DFT results

Q: What does HSE06+BSE give for HfTi2S4Se2 (space group #164) (using the HfZr2S4Se2 cell parameters)?
A: The median energy of the optical transitions is 2.322 eV.

Q: What does mBJ give for Cd5S4Se (space group #87) (under uniaxial strain of +2% in the [001] direction, other dimensions fixed)?
A: The median energy of the optical transitions is 5.463 eV.

Task: estimate the mBJ result for La2Hf2O5Se2 (space group #139).
Answer: median energy of the optical transitions 7.288 eV

Task: estimate the DFT-PBEsol result for MgCdSe2 (space group #38) (ε_biax = +1% in the (100) plane).
Answer: median energy of the optical transitions 5.263 eV, energy relative to the unstrained cell 0.436 meV/atom and mean in-plane stress, positive in tension 0.347 GPa

Task: estimate the TASK result for LiICl2 (space group P63/mmc) (at 2 GPa).
Answer: median energy of the optical transitions 8.593 eV

Q: What does revTPSS give for BeCaO2 (space group I-42d) (+0.5% biaxial strain in the (001) plane)?
A: The median energy of the optical transitions is 9.286 eV, the energy relative to the unstrained cell is 0.371 meV/atom and the mean in-plane stress, positive in tension is 1.308 GPa.

Task: estimate the DFT-r2SCAN result for Rb2VSeCl5 (space group #107).
Answer: median energy of the optical transitions 3.917 eV

Task: estimate the DFT-PBEsol result for LiCu3ZrTe4 (space group #215) ([001], [110] shear strain component = +1.2%).
Answer: median energy of the optical transitions 3.676 eV, energy relative to the unstrained cell 0.164 meV/atom and shear stress 0.172 GPa